DFT results

1. amorphous Si3N4 with 4.3 × 10¹⁴ F/cm² and 4.3 × 10¹⁴ NH/cm², reaction RuCp2 → Ru(C5H5)* + C5H5* (opening one of the surface's Si-N bonds; RuCp2 = bis(cyclopentadienyl)ruthenium), 1.16 nm² cell, gas at 10 Pa: transition-state theory on optB88-vdW//r2SCAN+rVV10 (remark: r2SCAN+rVV10 missed its lab check on sticking probabilities; a higher saddle may lie on the way; crowded by its periodic images; its edge-sharing tetrahedra may be unusually reactive; one patch of a glass that a learned potential made; the saddle covers only part of the step; the slab has a lower form; with estimated vibrations) log10 of the forward rate constant from the adsorbed state (s⁻¹) at 250 °C -12.4
2. bare W(110) surface, tris(cyclopentadienyl)lanthanum adsorbed on a full inhibitor layer of aniline (bound by aniline → C6H6N* + ½ H2; 2.7 per nm²), 1.48 nm² cell: r2SCAN+rVV10 shortest distance from the molecule's La to an inhibitor's N 3.00 Å, z(La, precursor) − z(top heavy atom, undisturbed layer) 0.6 Å, net Bader charge of the adsorbed molecule -0.03 e
3. model Mo native-oxide surface (amorphous MoO3, 4.1 OH sites/nm²) with respect to amorphous SiO2 (4.1 OH sites/nm²), initial uptake of (1-ethyl-1,4-cyclohexadiene)(ethylbenzene)ruthenium with no inhibitor, precursor at 10 Pa: transition-state theory on HSE06-D3(BJ)//r2SCAN+rVV10 (no better than guessing on published processes) (remark: r2SCAN+rVV10 missed its lab check on sticking probabilities; first steps on ideal surfaces, not a film's selectivity; one patch of a glass that a learned potential made; the limits are for a further step that takes 1 s or no time; the reference surface relaxed to a lower form; the slab has a lower form; this approach missed its lab check on selectivity; uptake on SiO2 is rough; uptake on oxidised Mo may be too high) lower-bound estimate of the decadic logarithm of the uptake-rate ratio of oxidised Mo to SiO2 at 150 °C 0.0, lower-bound estimate of the decadic logarithm of the uptake-rate ratio of oxidised Mo to SiO2 at 250 °C 0.2, lower-bound estimate of the decadic logarithm of the uptake-rate ratio of oxidised Mo to SiO2 at 350 °C 0.9, upper limit of log10 of the uptake rate on oxidised Mo over that on SiO2 at 150 °C 5.1, upper limit of log10 of the uptake rate on oxidised Mo over that on SiO2 at 250 °C 8.1, upper limit of log10 of the uptake rate on oxidised Mo over that on SiO2 at 350 °C 8.9
4. bare Co(0001) surface, reaction C4H7O* → C3H7* + CO* at a full inhibitor layer of butanal (bound by butanal → C4H7O* + ½ H2; 6.1 per nm²), 1.47 nm² cell: r2SCAN+rVV10 (remark: this method missed its lab check on layers' densities and losses; the products may lie far above their lowest places) reaction energy to the adsorbed products 0.52 eV
5. amorphous HfO2 with 6.7 OH/nm² after Mo(cht)(CO)3 → Mo(cht)(CO)2* + CO, reaction Mo(cht)(CO)2* + H2 → Mo(cht)(CO)2(H2) (which leaves the surface), 1.19 nm² cell: rev-vdW-DF2//r2SCAN+rVV10 (remark: not checked against measurements; one patch of a glass that a learned potential made; the precursor's own reaction is doubtful; the reference surface relaxed to a lower form; the surface rearranged as it relaxed) energy change of reaction from isolated reactants to adsorbed products 0.07 eV, ΔE, separated reactants → separated products 0.91 eV, energy cost of desorbing the volatile by-product 0.84 eV
6. a-Al2O3 slab with 7.2 surface OH per nm², reaction [C2H3O2]* + MoO2(acac)2 → acac* + [C2H3O2]MoO2(acac)* (MoO2(acac)2 = bis(acetylacetonato)dioxomolybdenum) at a full inhibitor layer of acetic acid (bound by AcOH + OH* → C2H3O2* + H2O; 5.4 per nm²), 1.11 nm² cell: optB88-vdW//r2SCAN+rVV10 (remark: not checked against measurements; one patch of a glass that a learned potential made; the reference layer relaxed to a lower form; the slab has a lower form) energy change of reaction from isolated reactants to adsorbed products 0.14 eV
7. bare Rh(111) surface, MoOCl4 adsorbed, 0.99 nm² cell, gas at 10 Pa: transition-state theory on optB88-vdW//r2SCAN+rVV10 (remark: not checked against measurements; a lower, reacted state exists; its electronic state is in doubt; r2SCAN+rVV10's magnetism here may be an artefact) log10 θeq of the intact molecule at 250 °C, neglecting reactions 0.0
8. bare Cu(111), reaction Ru(EtCp)2 → C14H17Ru* + H* (by C-H scission; Ru(EtCp)2 = bis(ethylcyclopentadienyl)ruthenium) at a full inhibitor layer of 1-hexene (bound by BuCHCH2 → C6H11* + ½ H2; 2.7 per nm²), less one molecule per cell,, 1.48 nm² cell, gas at 10 Pa: transition-state theory on optB88-vdW//r2SCAN+rVV10 (remark: not checked against measurements; an unconfirmed saddle; assumes that the H is carried off; with estimated vibrations) log10 of the net turnover frequency in s⁻¹ at 150 °C, neglecting competing reactions -1.7, log10 of the net turnover frequency in s⁻¹ at 250 °C, neglecting competing reactions -0.3, log10 of the net turnover frequency in s⁻¹ at 350 °C, neglecting competing reactions -0.3